Ruddlesden-Popper phase Sr3Ti2O7, (001) film, 0% epitaxial strain, I4/mmm structure by PBEsol (remark: not checked against measurements) → lowest zone-centre optical mode frequency (24-atom cell, LO–TO splitting neglected) 51 cm⁻¹, highest zone-centre optical phonon frequency in the 24-atom cell without LO-TO splitting 814 cm⁻¹
C [Fd-3m], C recoil, E_PKA = 46.9 eV, one run, T = 0 K, 184 atoms, CN = 4 (C), initial velocity along [0.69 1 -0.38], 54° off the PKA→bonded neighbor vector, impact parameter b = 0.8 Å to C 4.3 Å ahead by HSE06 on r2SCAN geometries (remark: not checked against measurements) → max. PE over trajectory frames (perfect lattice taken as zero) 38.56 eV
amorphous oxide with a metal composition of In:Ga:Zn = 1:3:6, Ga atom (bonded to 4 O; 3.18 Å from the defect) at an O vacancy (charge 0; the missing O was bonded to 1 In, 2 Ga and 1 Zn; nearest metals Ga at 1.6 Å, Ga at 1.7 Å, Zn at 1.8 Å, In at 2.8 Å and Ga at 3.2 Å) by r²SCAN (remark: such values missed their lab check; a learned potential made the glass) → NQCC C_Q for Ga-71 9.4 MHz, η (EFG) 0.41
zinc-blende GaP [F-43m], Sn on P's site, charge -1, no free-carrier scattering, 1e20 defects/cm³ by HSE06 (partly with r2SCAN force constants) + T-matrix and Boltzmann transport (remark: the same calculation in r2SCAN missed its lab check on dopants that give free carriers) → average defect scattering rate of 0.5 THz phonons from mass contrast alone 0.014 ns⁻¹, average defect scattering rate of 1 THz phonons from mass contrast alone 0.28 ns⁻¹, average defect scattering rate of 1.5 THz phonons from mass contrast alone 2.2 ns⁻¹, average defect scattering rate of 2 THz phonons from mass contrast alone 15 ns⁻¹, average defect scattering rate of 3 THz phonons from mass contrast alone 36 ns⁻¹